pristine Pt(111), surface Pt atom (bonded to H and 9 Pt; level with the adsorbate-free surface's top heavy atom; one of 6 alike) beside reacted B2H6 (split into B2H3 (on Pt) and 3 × H (on Pt)), coverage 0.94 per nm² by PBEsol ΔSCF on r2SCAN+rVV10 geometries (remark: its lab check passed, but had no case like this; other products may be lower) -> Pt 4f7/2 binding energy (referenced to the Fermi level, calibrated to one measured line) 70.88 eV, Pt 4f7/2 core-level shift with respect to the substrate line -0.19 eV